Simulation summary

optB88-vdW run on MoO4S4W3 (Pm, monoclinic), -2% uniaxial strain along [100] finished: V/N = 15 Å^3/atom
DFT (PBEsol) run on In2Ga2AlSb5 (Imm2) finished: V/N = 31 Å^3/atom